{"formula": "β-Ga2O3", "case": "N at the O position paired with a vacancy on the Ga sublattice (NO–VGa), charge +4, at a 4-fold site of Ga and a 4-fold site of O, C1 but nearly Cs symmetry, local vibrational mode: the highest of 3, mainly a stretch of O-N", "xc": "PBEsol at r²SCAN's lattice", "remark": "its lab check passed, but had no case like this", "wave number within the harmonic approximation [cm^-1]": 1394}